[r2SCAN] orthorhombic Mg5WIr6 [Immm]: elastic tensor component C44 = 119 GPa, elastic tensor component C55 = 68.6 GPa, elastic tensor component C66 = 115 GPa
[r2SCAN] orthorhombic V2Co3Ir3 [Pmmm]: elastic tensor component C11 = 394 GPa, elastic tensor component C12 = 160 GPa, elastic tensor component C13 = 171 GPa, elastic tensor component C22 = 415 GPa, elastic tensor component C23 = 180 GPa, elastic tensor component C33 = 370 GPa
[r2SCAN] tetragonal NiPt2Zn3 [P4/mmm]: elastic tensor component C11 = 299 GPa, elastic tensor component C12 = 111 GPa, elastic tensor component C13 = 166 GPa, elastic tensor component C33 = 209 GPa, elastic tensor component C44 = 96.5 GPa, elastic tensor component C66 = 74.7 GPa
[r2SCAN] orthorhombic BaCa2WN4 [Pmn21]: elastic tensor component C11 = 131 GPa, elastic tensor component C12 = 87.4 GPa, elastic tensor component C13 = 82.7 GPa, elastic tensor component C22 = 98.8 GPa, elastic tensor component C23 = 53.2 GPa, elastic tensor component C33 = 110 GPa
[r2SCAN] orthorhombic CaPdGe2 [Cmcm]: elastic tensor component C44 = 43.2 GPa, elastic tensor component C55 = 32.6 GPa, elastic tensor component C66 = 18.0 GPa
[r2SCAN] hexagonal Ni2HfAl [P63/mmc]: elastic tensor component C11 = 280 GPa, elastic tensor component C12 = 120 GPa, elastic tensor component C13 = 114 GPa, elastic tensor component C33 = 266 GPa, elastic tensor component C44 = 68.1 GPa
[r2SCAN] hexagonal La3BeSbS7 [P63]: elastic tensor component C11 = 84.8 GPa, elastic tensor component C12 = 27.3 GPa, elastic tensor component C13 = 36.4 GPa, elastic tensor component C33 = 55.9 GPa, elastic tensor component C44 = 33.5 GPa
[r2SCAN+U] Ca2FeNbO6 [P21/c]: elastic tensor component C46 = 2.3 GPa
[r2SCAN] cubic K2HfTeO6 [Fm-3m]: elastic tensor component C11 = 387 GPa, elastic tensor component C12 = 68.8 GPa, elastic tensor component C44 = 101 GPa
[r2SCAN] triclinic Y4FeGa [P-1]: elastic tensor component C24 = -2.2 GPa, elastic tensor component C25 = 4.1 GPa, elastic tensor component C26 = 0.0 GPa, elastic tensor component C34 = 6.0 GPa, elastic tensor component C35 = 3.5 GPa, elastic tensor component C36 = -9.3 GPa
[r2SCAN] monoclinic SmSnF7 [P21/c]: elastic tensor component C46 = -22.7 GPa
[r2SCAN+U] SrV4O10 [Cm]: elastic tensor component C46 = 2.7 GPa
[r2SCAN] orthorhombic TmCuS2 [Pnma]: elastic tensor component C11 = 119 GPa, elastic tensor component C12 = 49.6 GPa, elastic tensor component C13 = 63.1 GPa, elastic tensor component C22 = 142 GPa, elastic tensor component C23 = 51.7 GPa, elastic tensor component C33 = 144 GPa
[r2SCAN+rVV10] triclinic CH6CaN2O10Re2 [P-1]: elastic tensor component C44 = 15.3 GPa, elastic tensor component C55 = 14.1 GPa, elastic tensor component C66 = 13.4 GPa, elastic tensor component C14 = 3.5 GPa, elastic tensor component C15 = 3.4 GPa, elastic tensor component C16 = 4.0 GPa
[r2SCAN] BaY2PtO5 [P4/mbm]: elastic tensor component C11 = 220 GPa, elastic tensor component C12 = 122 GPa, elastic tensor component C13 = 91.4 GPa, elastic tensor component C33 = 301 GPa, elastic tensor component C44 = 59.5 GPa, elastic tensor component C66 = 80.6 GPa
[r2SCAN] LaNiPtZn [R3m]: elastic tensor component C11 = 147 GPa, elastic tensor component C12 = 60.5 GPa, elastic tensor component C13 = 66.3 GPa, elastic tensor component C33 = 137 GPa, elastic tensor component C44 = 22.5 GPa, elastic tensor component C14 = 0.5 GPa
[r2SCAN] monoclinic Ag2MoTe4O12 [C2/c]: elastic tensor component C44 = 16.3 GPa, elastic tensor component C55 = 14.4 GPa, elastic tensor component C66 = 15.2 GPa, elastic tensor component C15 = -7.4 GPa, elastic tensor component C25 = -12.0 GPa, elastic tensor component C35 = 3.4 GPa
[r2SCAN] trigonal Ti6ON [P-31c]: elastic tensor component C11 = 247 GPa, elastic tensor component C12 = 135 GPa, elastic tensor component C13 = 110 GPa, elastic tensor component C33 = 289 GPa, elastic tensor component C44 = 96.6 GPa, elastic tensor component C15 = -2.8 GPa
[r2SCAN] NbCo2Ir [Cmcm]: elastic tensor component C44 = 101 GPa, elastic tensor component C55 = 120 GPa, elastic tensor component C66 = 117 GPa
[r2SCAN] tetragonal Nb8PdSi2Sb4 [I-42m]: elastic tensor component C11 = 255 GPa, elastic tensor component C12 = 111 GPa, elastic tensor component C13 = 98.0 GPa, elastic tensor component C33 = 312 GPa, elastic tensor component C44 = 71.3 GPa, elastic tensor component C66 = 82.4 GPa
[r2SCAN+rVV10] hexagonal Ba4OI6 [P63mc]: elastic tensor component C11 = 44.3 GPa, elastic tensor component C12 = 18.8 GPa, elastic tensor component C13 = 17.8 GPa, elastic tensor component C33 = 36.6 GPa, elastic tensor component C44 = 10.7 GPa
[r2SCAN] orthorhombic Cr2C (dichromium carbide) [Pbcn]: elastic tensor component C11 = 246 GPa, elastic tensor component C12 = 68.6 GPa, elastic tensor component C13 = 72.5 GPa, elastic tensor component C22 = 307 GPa, elastic tensor component C23 = 66.1 GPa, elastic tensor component C33 = 298 GPa
[r2SCAN] orthorhombic MoRh2Cu [Pmmn]: elastic tensor component C44 = 82.1 GPa, elastic tensor component C55 = 71.8 GPa, elastic tensor component C66 = 74.1 GPa
[r2SCAN] monoclinic Sr3Pd2O6 [C2/c]: elastic tensor component C46 = -2.4 GPa
[r2SCAN] hexagonal Ti4GeN3 [P63/mmc]: elastic tensor component C11 = 400 GPa, elastic tensor component C12 = 136 GPa, elastic tensor component C13 = 142 GPa, elastic tensor component C33 = 387 GPa, elastic tensor component C44 = 157 GPa
[r2SCAN] hexagonal YMgNi [P-62m]: elastic tensor component C11 = 92.3 GPa, elastic tensor component C12 = 61.3 GPa, elastic tensor component C13 = 60.9 GPa, elastic tensor component C33 = 89.1 GPa, elastic tensor component C44 = 25.8 GPa
[r2SCAN+rVV10] C8H4N2 [Pmn21]: elastic tensor component C11 = 25.8 GPa, elastic tensor component C12 = 7.8 GPa, elastic tensor component C13 = 8.2 GPa, elastic tensor component C22 = 15.7 GPa, elastic tensor component C23 = 9.3 GPa, elastic tensor component C33 = 23.8 GPa
[r2SCAN] monoclinic Sc4Pt2In5 [P2/m]: elastic tensor component C46 = 2.2 GPa
[r2SCAN] monoclinic CaYAgS3 [C2/m]: elastic tensor component C44 = 27.7 GPa, elastic tensor component C55 = 31.8 GPa, elastic tensor component C66 = 20.6 GPa, elastic tensor component C15 = -1.9 GPa, elastic tensor component C25 = -0.5 GPa, elastic tensor component C35 = 0.7 GPa
[r2SCAN] Mg2InCr3S8 [R-3m]: elastic tensor component C11 = 134 GPa, elastic tensor component C12 = 55.3 GPa, elastic tensor component C13 = 53.0 GPa, elastic tensor component C33 = 152 GPa, elastic tensor component C44 = 28.5 GPa, elastic tensor component C14 = 11.1 GPa
[r2SCAN] triclinic Ba4Bi3F17 [P1]: elastic tensor component C24 = 6.4 GPa, elastic tensor component C25 = 3.4 GPa, elastic tensor component C26 = -4.7 GPa, elastic tensor component C34 = -7.3 GPa, elastic tensor component C35 = 0.8 GPa, elastic tensor component C36 = 0.5 GPa
[r2SCAN] monoclinic Sc6P5Se [C2/m]: elastic tensor component C46 = 16.8 GPa